Crystal & Case & Functional & Remark & Result \\
\hline
unsupported (101) nanosheet comprising 8 cationic layers of orthorhombic Pca21-Hf₀.₅Zr₀.₅O₂ & polar c axis, alternating Hf/Zr planes, Cl⁻ and H⁺ added to the positive and negative faces respectively, 1 of each per 37 Å² surface cell & r2SCAN+rVV10 & not checked against measurements & ⟨dM–O⟩ for μ_2-O at the negative polar surface 1.98 Å; average Bader charge of 2-fold cation-coordinated oxygen at the negatively polarized surface -1.25 e; ⟨dM–O⟩ for μ_3-O at the negative polar surface 2.15 Å; average Bader charge of 3-fold cation-coordinated oxygen at the negatively polarized surface -1.32 e; mean metal–OH distance for OH bonded to 2 metal atoms at the negative polar face 2.23 Å; mean net charge from Bader analysis of OH with 2 cation neighbours on the polarisation's negative face -0.71 e \\
free-standing HfO₂ slab (parent phase: antipolar orthorhombic Pbca, orientation: (100), cation layers: 6) & indexing cell 10.0 × 5.2 × 5.0 Å, biaxial strain: -1.5%, adsorbates: none & r2SCAN+rVV10 & not checked against measurements & mean bond distance from O to its 2 nearest-neighbor cations at the surface where the vacuum level is lower 1.98 Å; mean Bader charge on O atoms coordinated by 2 cations on the lower-vacuum-level face -1.24 e; mean bond distance from O to its 4 nearest-neighbor cations at the surface where the vacuum level is lower 2.19 Å; mean Bader charge on O atoms coordinated by 4 cations on the lower-vacuum-level face -1.36 e \\
unsupported (010) nanosheet comprising 6 cationic layers of orthorhombic Pca21-ZrO₂ & polar axis along c, 1 H₂O adsorbed on each surface per 27 Å² cell & r2SCAN+rVV10 & not checked against measurements & average bond length d_avg of surface O coordinated to 2 metal atoms 1.98 Å; average Bader charge of 2-fold coordinated surface O -1.22 e; average bond length d_avg of surface O coordinated to 4 metal atoms 2.21 Å; average Bader charge of 4-fold coordinated surface O -1.37 e; mean surface M–(μ_1-OH) distance 2.05 Å; ⟨q_Bader⟩ of μ_1-OH at the surface -0.67 e \\